First-principles data

Within rev-vdW-DF2, the band of the Al-C stretch of CH3 bonded to Al and Mo (mixed with the Mo-C stretch of CH3 bonded to Al and Mo; one mode per cell) at the reacting site after the step AlMe3 → AlMe2* + Me* on clean Mo(110) (supercell cross-section 1.1 nm²) (remark: not checked against measurements; the product may have lower forms) is found to have an IR band intensity per simulation cell (electric field along the surface normal) of 2.9 km/mol.
The band of the rock of CH3 bonded to Si (mixed with the antisymmetric Si-C stretch of CH3 bonded to Si; the 2nd highest in wavenumber of 3 such; 2 modes per cell) at the reacting site after the step O-H* + SiMe3(NMe2) → O-SiMe3* + HNMe2 on (0001) surface of α-quartz SiO2 bearing 9.7 geminal silanols per nm² (supercell cross-section 1.4 nm²) was studied in GGA-PBEsol (remark: not checked against measurements; the product may have lower forms), where its IR band intensity per simulation cell (electric field along the surface normal) equals 2.6 km/mol.
The band of the symmetric Rh-O stretch of OH bonded to three Rh (one mode per cell) at the reacting site after the step H2O → OH* + H* (H2O dissociates at a bond to H) on bare Rh(111) (1.0 nm² cell) was studied in rev-vdW-DF2 (remark: not checked against measurements; the product may have lower forms), where its IR band intensity per simulation cell (electric field along the surface normal) equals 2.1 km/mol.
Within rev-vdW-DF2, the band of the bend of OH bonded to two Hf (the highest in wavenumber of 4 such; 3 modes per cell) at the reacting site before the step O-H* + (O)2HfCl2* → (O)3HfCl* + HCl (earlier: HfCl4 binds at O-H and loses Cl as HCl, then the grafted group loses Cl as HCl to another O-H; one surface proton had also moved) on hydroxylated m-HfO2(001) with 7.6 bridging OH/nm² (supercell cross-section 1.1 nm²) (remark: not checked against measurements) is found to have an IR band intensity per simulation cell (electric field along the surface normal) of 0.4 km/mol.
Within r2SCAN+rVV10, the band of the O-H stretch of weakly hydrogen-bonded OH bonded to Hf and three Mg (the higher in wavenumber of 2 such; one mode per cell) at the reacting site after the step O-H* + Hf(NMe2)4 → O-Hf(NMe2)3* + HNMe2 on hydroxylated MgO(111), with 13.1 bridging OH per nm² (0.9 nm² cell) (remark: not checked against measurements; the product may have lower forms) is found to have an IR band intensity per simulation cell (electric field along the surface normal) of 5.5 km/mol.
The band of the N-H stretch of NH bonded to Hf and Si (one mode per cell) at the reacting site after the step N-H* + N-Hf(NH2)3* → (N)2Hf(NH2)2* + NH3 (earlier: HfCl4 binds at N-H and loses Cl as HCl, then NH3 replaces the grafted group's Cl with NH2, releasing HCl (three times)) on β-Si3N4(0001) with NH2 and NH coverages of 6.0 and 6.0 nm⁻² (supercell cross-section 1.5 nm²) was studied in rev-vdW-DF2 (remark: not checked against measurements; the product may have lower forms), where its IR band intensity per simulation cell (electric field along the surface normal) equals 0.0 km/mol.
Within GGA-PBEsol, the band of the bend of OH bonded to Si (mixed with the Si-O stretch of OH bonded to Si; motion of the slab's own bonds; one mode per cell) at the reacting site before the step O-H* + Hf(NMe2)4 → O-Hf(NMe2)3* + HNMe2 on Si0.5Ge0.5(100), with OH on each dimer's Si and H on its Ge, on alternate sides of the row (1.2 nm² cell) (remark: not checked against measurements; one random arrangement of the alloy) is found to have an IR band intensity per simulation cell (electric field along the surface normal) of 1.3 km/mol.
The band of the Hf-N stretch of NH bonded to Al and Hf (mixed with the Hf-N stretch of NH2 bonded to Hf; one mode per cell) at the reacting site before the step N-H* + N-Hf(NH2)3* → (N)2Hf(NH2)2* + NH3 (earlier: HfCl4 binds at N-H and loses Cl as HCl, then NH3 replaces the grafted group's Cl with NH2, releasing HCl (three times)) on (10-10) face of AlN whose topmost Al atoms each carry one NH2 and whose topmost N atoms each carry one H (supercell cross-section 0.9 nm²) was studied in r2SCAN+rVV10 (remark: not checked against measurements; less sure, as it couples to atoms that were held), where its IR band intensity per simulation cell (electric field along the surface normal) equals 3.3 km/mol.
Within rev-vdW-DF2, the band of the scissor of GeH2 bonded to two Ge (one mode per cell) at the reacting site after the step Ge2H6(g) → Ge2H5* + H* (at the two atoms of one dimer (bare Si and bare Ge)) on Si(001)-2×1 with adsorbed H on all spectator sites (supercell cross-section 2.4 nm²) (remark: not checked against measurements; the product may have lower forms) is found to have an IR band intensity per simulation cell (electric field along the surface normal) of 25 km/mol.
The band of the bend of OH bonded to two Zn (mixed with the twist of SiH2 bonded to two O; the higher in wavenumber of 2 such; one mode per cell) at the reacting site after the step O-H* + O-SiH2(NEt2)* → (O)2SiH2* + HNEt2 (earlier: SiH2(NEt2)2 binds at O-H and loses NEt2 as HNEt2) on a-InGaZnO4 (6.9 OH/nm²) (supercell cross-section 1.2 nm²) was studied in GGA-PBEsol (remark: not checked against measurements; one small patch, and a learned potential made the glass; the product may have lower forms; rough, from few k-points), where its IR band intensity per simulation cell (sum over both field directions parallel to the surface) equals 200 km/mol.
The band of the antisymmetric Zn-F stretch of F bonded to three Zn (mixed with the skeletal bend at Zn bonded to four F and O; skeletal bend at Zn bonded to two F and two O; 10 modes per cell) on fluorinated wurtzite ZnO(10-10), with 11.9 F per nm² (supercell cross-section 1.3 nm²) was studied in rev-vdW-DF2 (remark: not checked against measurements; less sure, as it couples to atoms that were held), where its IR band intensity per simulation cell (electric field along the surface normal) equals 12 km/mol.
The band of the symmetric Ru-C stretch of CH3 bonded to three Ru (one mode per cell) at the reacting site after the step NMe2* → NMe* + CH3* (earlier: NMe2 is adsorbed alone) on bare Ru(0001) (1.0 nm² cell) was studied in rev-vdW-DF2 (remark: not checked against measurements; the product may have lower forms), where its IR band intensity per simulation cell (electric field along the surface normal) equals 0.3 km/mol.
Within r2SCAN+rVV10, the band of the bend of OH bonded to three Al (the 3rd highest in wavenumber of 4 such; one mode per cell) at the reacting site after the step O-H* + SiMe3(NMe2) → O-SiMe3* + HNMe2 on hydroxylated α-Al2O3(1-102) surface with 4.1 terminal and 4.1 bridging OH groups per nm² (supercell cross-section 1.2 nm²) (remark: not checked against measurements; the product may have lower forms) is found to have an IR band intensity per simulation cell (electric field along the surface normal) of 11 km/mol.